DFT results

Within DD-r2SCAN, Fe$_\text{i}$ in 4H-SiC (spin state with total moment 1 μB for defect charge -1 and 0 μB for defect charge -2) is found to have a charge-state transition level (−/2−) referenced to the VBM of 3.09 eV and a charge-state transition level (−/2−) under the CBM of 0.41 eV.
Within dielectric-dependent range-separated hybrid r2SCAN, CN substituting for S in freestanding monolayer 2H-WS$_{2}$ (remark: such values missed their lab check) is found to have a charge-state transition level (+/0) referenced to the VBM of 1.00 eV, a charge-state transition level (+/0) under the CBM of 1.93 eV, a Fermi-level position of the +1/0 charge-state transition, with the vacuum level as zero of -5.43 eV, a charge-state transition level (0/−) referenced to the VBM of 2.13 eV, a charge-state transition level (0/−) under the CBM of 0.79 eV and a Fermi-level position of the 0/-1 charge-state transition, with the vacuum level as zero of -4.30 eV.
Sn$_\text{Hf}$ in Hf1 O2 (Pca2$_{1}$) was studied in DD-RSH-CAM, where its charge-state transition level (0/2−) referenced to the VBM equals 5.26 eV and its charge-state transition level (0/2−) under the CBM equals 1.84 eV.
F on O's site in HfZrO4 (Pc) (an ordered alloy, in its lowest form at each charge) was studied in HSE06 (remark: its two charges lie on unlike sites or axes; not checked against measurements), where its charge-state transition level (+/0) referenced to the VBM equals 5.27 eV, its ∂(ε(+1/0) − E$_{VBM}$)/∂P equals 14 meV/GPa and its pressure coefficient of the depth of the (+1/0) charge transition level below the conduction band edge equals -3 meV/GPa.
substitutional Ge on the Se site in freestanding 1T-PtSe$_{2}$ monolayer was studied in HSE06 (remark: an unsure charge correction; such values missed their lab check), where its charge-state transition level (−/2−) referenced to the VBM equals 2.32 eV, its charge-state transition level (−/2−) under the CBM equals -0.34 eV and its Fermi-level position of the -1/-2 charge-state transition, with the vacuum level as zero equals -3.81 eV.
Ga on Pb's site in tetragonal PbTiO3 (P4mm) was studied in HSE06 (remark: the host's gap is unsure; not checked against measurements), where its charge-state transition level (+/−) referenced to the VBM equals 2.22 eV and its charge-state transition level (+/−) under the CBM equals 0.92 eV.
interstitial La in amorphous Al$_{2}$O$_{3}$ (cell average, taking the minimum-energy configuration from each cell) was studied in HSE06 on r2SCAN geometries (remark: not checked against measurements; a learned potential made the glass; charge or spin leaves the guest in some cells; a charge between them is left out, as it didn't stay on the guest), where its charge-state transition level (3+/+) referenced to the VBM equals 4.05 eV.
Within HSE06, Sn-substitutional In in freestanding ML SnO (remark: the defect holds the carrier little better than the perfect sheet does; an unsure charge correction; such values missed their lab check) is found to have a charge-state transition level (−/2−) referenced to the VBM of 4.32 eV, a charge-state transition level (−/2−) under the CBM of -0.33 eV and a Fermi-level position of the -1/-2 charge-state transition, with the vacuum level as zero of -1.78 eV.
Within DD-r2SCAN, v$_\text{Si}$ in zircon-type HfSiO$_{4}$ (spin state with total moment 3 μB for defect charge +1 and 2 μB for defect charge 0) (remark: the same atoms are lower as another defect; the spin is unsure) is found to have a charge-state transition level (+/0) referenced to the VBM of 2.47 eV and a charge-state transition level (+/0) under the CBM of 6.11 eV.
titanium atom replacing tungsten next to a missing selenium atom in a free-standing 2H-WSe$_{2}$ monolayer was studied in HSE06 (remark: such values missed their lab check), where its charge-state transition level (−/2−) referenced to the VBM equals 1.60 eV, its charge-state transition level (−/2−) under the CBM equals 0.48 eV and its Fermi-level position of the -1/-2 charge-state transition, with the vacuum level as zero equals -3.88 eV.
O$_\text{As}$ in B3 AlAs was studied in DD-RSH-CAM (remark: a charge may not be stable; this method missed its lab check), where its charge-state transition level (+/0) referenced to the VBM equals 1.43 eV, its charge-state transition level (+/0) under the CBM equals 0.81 eV, its charge-state transition level (0/−) referenced to the VBM equals 1.47 eV and its charge-state transition level (0/−) under the CBM equals 0.76 eV.
Fe$_\text{i}$ in wurtzite AlN (P6$_{3}$mc) was studied in r2SCAN with HSE06 band edges (remark: a lower state may be missing; less sure for a partly filled d or f shell; an unsure finite-size correction; the host's gap may be too narrow), where its charge-state transition level (3+/2+) referenced to the VBM equals 0.45 eV and its charge-state transition level (3+/2+) under the CBM equals 5.15 eV.
Within HSE06, Fe$_\text{Ga}$ in α-Ga$_{2}$O$_{3}$ (R$\bar{3}$c) (remark: less sure for a partly filled d or f shell; a charge may not be stable; the host's gap may be too narrow; this method missed its lab check) is found to have a charge-state transition level (2+/+) referenced to the VBM of 0.83 eV, a charge-state transition level (2+/+) under the CBM of 3.81 eV, a charge-state transition level (+/0) referenced to the VBM of 0.95 eV and a charge-state transition level (+/0) under the CBM of 3.68 eV.
W$_\text{Li}$ in LiNbO3-type LiTaO$_{3}$ was studied in G0W0 from r2SCAN + r2SCAN relaxation energies (remark: spin-orbit coupling matters here, and is left out; less sure for a partly filled d or f shell; an unsure finite-size correction; the host's gap is unsure; not converged with the cell's size; not checked against measurements), where its charge-state transition level (5+/4+) referenced to the VBM equals 3.26 eV.
an extra Cu atom in organosilicate glass (SiCOH) with one methyl group to three Si (mean over cells' lowest sites) was studied in r2SCAN (remark: not checked against measurements; the glass is a bond-switching model; inside a band), where its charge-state transition level (2+/+) referenced to the VBM equals -0.05 eV.
The Sn$_\text{Si}$–v$_\text{Si}$ complex in diamond cubic Si (Fd$\bar{3}$m) (spin state with total moment 1 μB for defect charge +1 and 2 μB for defect charge 0) was studied in HISS (remark: it has rearranged away from the named sites; the spin is unsure; this method missed its lab check), where its charge-state transition level (+/0) referenced to the VBM equals 0.28 eV and its charge-state transition level (+/0) under the CBM equals 1.13 eV.